According to r²SCAN+D3(BJ), mercury(II) iodide (Cmc2_1) has a CBM effective mass of 0.80 m₀. When HgI2 (phase not stated) is measured, the electron mass is 0.37 m_e (single crystal, in the basal plane, 1.2 K, cyclotron resonance). At the r2SCAN level, AsAl4B3N8 (P3m1) shows a CBM effective mass of 0.74 m₀. According to PBEsol, lanthanum copper oxyselenide (P4/nmm) has a CBM effective mass of 0.57 m₀. According to rev-vdW-DF2, WSSe (P3m1) (under biaxial strain of +1.5% in the (0001) plane, other dimensions fixed) has a CBM effective mass of 0.43 m₀. At the PBEsol level, SnSi5N8 (Pm) shows a CBM effective mass of 0.51 m₀. At the HSEsol level, mercury(I) iodide (I4/mmm) shows a CBM effective mass of 0.21 m₀. At the r2SCAN level, HfSn2PtS8 (C2/m) shows a CBM effective mass of 0.41 m₀. At the r2SCAN level, Ga4AlAsP4 (Imm2) (remark: doubtful) shows a CBM effective mass of 0.33 m₀. At the WC level, lanthanum gallate (Pm-3m) shows a CBM effective mass of 0.59 m₀. According to WC, Sr2BiTaO6 (Fm-3m) has a CBM effective mass of 0.56 m₀. According to r2SCAN, beta-cuprous aluminate has a CBM effective mass of 0.55 m₀. According to r2SCAN, In3AlGaP2As3 (Pm) ([001] axis strained by -2.4%, remaining dimensions unchanged) has a CBM effective mass of 0.10 m₀. At the LDA level, BiInSe3 (R3m) (remark: doubtful) shows a CBM effective mass of 0.21 m₀. At the WC level, cesium hexachloroniobate(V) (F-43m) shows a CBM effective mass of 2.49 m₀. At the rVV10 level, monoclinic CBr4 (C2/c) (at 6 GPa) shows a CBM effective mass of 1.52 m₀. At the GLLB-SC level, lithium aluminum oxide (P6_3/mmc) (P = 8 GPa) shows a CBM effective mass of 0.58 m₀. According to r2SCAN, Y4Ag4Se3STe4 (Pm) has a CBM effective mass of 0.60 m₀. According to LDA, C4H8N3O4P (P1) (remark: doubtful) has a CBM effective mass of 5.11 m₀. At the TASK level, zinc telluride (P6_422) (P = 4 GPa) shows a CBM effective mass of 0.24 m₀. In experiments on ZnTe (F-43m) at ambient pressure, the electron mass is 0.124 m_e. According to vdW-DF-C09, K2CdTiO4 (I-4) (+3.38% shear, axes [001] and [110]) (remark: doubtful: the differences between the cells may be largely numerical noise or rounding) has a CBM effective mass of 0.68 m₀. At the PBEsol level, Al4SnGeTe2 (I-4) (+1.2% strain applied along the [110] axis) shows a CBM effective mass of 0.15 m₀. At the HLE17 level, CdLa2MnO6 (R-3) shows a CBM effective mass of 1.93 m₀. According to rVV10, C6H12Cl2HgN4Te3 (P-1) has a CBM effective mass of 1.22 m₀. At the LAK level, LiVPtZn (F-43m) shows a CBM effective mass of 0.46 m₀.